DFT results

1. Mg2RhAl4Ge2 in I4/mmm: phonons alone in r²SCAN, at 300 K mean free path of electrons at 300 K in r2SCAN 13.2 nm
2. Nb3Te2 in I4/mmm: phonons alone in r²SCAN, at 300 K mean free path of electrons at 300 K in r2SCAN 5.5 nm
3. La2Pd3Al2 in Cmcm: phonons alone in r²SCAN, at 300 K mean free path of electrons at 300 K in r2SCAN 4.7 nm
4. Zr8O3N2 in R-3m: phonons alone in r²SCAN, at 300 K mean free path of electrons at 300 K in r2SCAN 2.6 nm
5. Zr3ON in R-3: phonons alone in r²SCAN, at 300 K mean free path of electrons at 300 K in r2SCAN 2.5 nm
6. Ti2AlB2 in P-6m2: phonons alone in r²SCAN, at 300 K mean free path of electrons at 300 K in r2SCAN 12.9 nm
7. Ca2In3Sn3 in R-3m: phonons alone in r²SCAN, at 300 K mean free path of electrons at 300 K in r2SCAN 5.8 nm
8. NdCoSi3 in I4mm: phonons alone in r²SCAN, at 300 K mean free path of electrons at 300 K in r2SCAN 7.8 nm
9. ScZrOs2 in Fm-3m: phonons alone in r²SCAN, at 300 K mean free path of electrons at 300 K in r2SCAN 23.5 nm
10. Nd4As3Te in Cmmm: phonons alone in r²SCAN, at 300 K mean free path of electrons at 300 K in r2SCAN 12.6 nm
11. rocksalt TiN in Fm-3m: phonons alone in r²SCAN, at 300 K mean free path of electrons at 300 K in r2SCAN 3.8 nm
12. NbPSe in Immm: phonons alone in r²SCAN, at 300 K mean free path of electrons at 300 K in r2SCAN 4.7 nm
13. Er3Cu2Ga3 in Cmcm: phonons alone in r²SCAN, at 300 K mean free path of electrons at 300 K in r2SCAN 4.6 nm
14. Heusler Rh2CuSn in Fm-3m: phonons alone in r²SCAN, at 300 K mean free path of electrons at 300 K in r2SCAN 34.0 nm
15. Zr2AlN in P63/mmc: phonons alone in r²SCAN, at 300 K mean free path of electrons at 300 K in r2SCAN 7.0 nm
16. V4GaGeC2 in P-6m2: phonons alone in r²SCAN, at 300 K mean free path of electrons at 300 K in r2SCAN 7.3 nm
17. Zr4Ga2S in C2/m: phonons alone in r²SCAN, at 300 K mean free path of electrons at 300 K in r2SCAN 3.9 nm
18. Hf3ZnO in Cmcm: phonons alone in r²SCAN, at 300 K mean free path of electrons at 300 K in r2SCAN 3.5 nm
19. SrCa3Si4 in Pmm2: phonons alone in r²SCAN, at 300 K mean free path of electrons at 300 K in r2SCAN 8.4 nm
20. Zr6CN5 in C2/m: phonons alone in r²SCAN, at 300 K mean free path of electrons at 300 K in r2SCAN 6.5 nm
21. ScPt2In2 in Pmmn: phonons alone in r²SCAN, at 300 K mean free path of electrons at 300 K in r2SCAN 6.0 nm
22. NdMg5Sb4 in P-3m1: phonons alone in r²SCAN, at 300 K mean free path of electrons at 300 K in r2SCAN 7.2 nm